Calculated properties

C₃NH₅Br, I-on-Br substitution (IBr) in a sheet, 1 in 4 / r²SCAN (remark: doubtful) / EA 2.95 eV